Computed values

A (112̄0) slab of cesium nitrate (CsNO₃) (P3₁, no. 144) was studied in r²SCAN+rVV10, where its surface energy per unit area equals 0.28 J/m^2.

A (1 1 0) slab of Fe₃CoN₄ (P4̄3m, no. 215) was studied in r2SCAN, where its surface energy per unit area equals 1.56 J/m^2.

Within r²SCAN+rVV10, a (0 1 0) slab of beta-tin monoselenide (Cmcm, no. 63) is found to have a surface energy per unit area of 0.26 J/m^2.

A (1 0 0) slab of InBa₂As₂F (P4₂/mcm, no. 132) was studied in r²SCAN+rVV10, where its surface energy per unit area equals 0.62 J/m^2.

Within r²SCAN+rVV10, a (101̄1) slab of Rh₂Si₃Te₃ (R3̄, no. 148) is found to have a surface energy per unit area of 1.02 J/m^2.

A (112̄3) slab of V₄Ba₇O₁₇ (R3̄m, no. 166) was studied in r2SCAN (remark: perhaps lowered by a distortion), where its surface energy per unit area equals 0.59 J/m^2.

The (010) surface of CaGa2O4 (Pna21) was studied in r2SCAN, where its surface energy per unit area equals 1.10 J/m^2.

Within r²SCAN+U+rVV10, the (110) surface of LaCuO3 (Pm-3m) is found to have a surface energy per unit area of 1.45 J/m^2.

Within vdW-DF-cx, the (0001) surface of LuTe2 (P-3m1) is found to have a surface energy per unit area of 0.22 J/m^2.

Within r²SCAN+rVV10, a (0001) slab of barium hexathiohypodiphosphate (Ba₂P₂S₆) (P3̄m1, no. 164) is found to have a surface energy per unit area of 0.20 J/m^2.

Within r2SCAN, a (1 1 1) slab of Sn₄Au₄Zr₃ (P4̄3m, no. 215) (remark: may be polar) is found to have a surface energy per unit area of 1.32 J/m^2.

The (001) surface of RhPO4 (Pnma) was studied in r2SCAN, where its surface energy per unit area equals 1.53 J/m^2.

The (01-11) surface of ZnP2O6N2H6 (P-3) was studied in r²SCAN+D4, where its surface energy per unit area equals 0.37 J/m^2.

A (1 0 1̄) slab of thallium(I) trithiocarbonate (Tl₂CS₃) (C2/c, no. 15) was studied in r²SCAN+rVV10, where its surface energy per unit area equals 0.27 J/m^2.

A (3 0 2) slab of Cu₂Ba₃LiSe₃F₃ (Pmmn, no. 59) was studied in r2SCAN, where its surface energy per unit area equals 0.45 J/m^2.

Within r2SCAN, a (0 4 1) slab of Fe₂Zr₃Ge₂Si (Cmcm, no. 63) (remark: perhaps lowered by a distortion) is found to have a surface energy per unit area of 1.70 J/m^2.

The (110) surface of Zn8FeGa3O9N3 (P1) was studied in r2SCAN, where its surface energy per unit area equals 1.11 J/m^2.

Within r2SCAN, a (0 1 0) slab of FeTiGe₂ (Pbam, no. 55) (remark: perhaps lowered by a distortion) is found to have a surface energy per unit area of 1.47 J/m^2.

Within r²SCAN+rVV10, a (1 0 0) slab of Cd₃Mg₃Te₂Se₄ (P4̄m2, no. 115) is found to have a surface energy per unit area of 0.49 J/m^2.

A (0001) slab of Zr₃NaO₂N₂ (P6₃/mmc, no. 194) was studied in r2SCAN, where its surface energy per unit area equals 0.72 J/m^2.

A (112̄3) slab of CdKP (P6₃/mmc, no. 194) was studied in r2SCAN, where its surface energy per unit area equals 0.52 J/m^2.

Within r²SCAN+U+rVV10, a (1 1 1̄) slab of lithium dimolybdate (Li₂Mo₂O₇) (C2/c, no. 15) is found to have a surface energy per unit area of 0.38 J/m^2.

The (011) surface of ScReN3 (Cmcm) was studied in r2SCAN, where its surface energy per unit area equals 1.00 J/m^2.

Within r²SCAN+rVV10, a (1 3 1) slab of Sn₂SrSe₅ (Cmcm, no. 63) is found to have a surface energy per unit area of 0.49 J/m^2.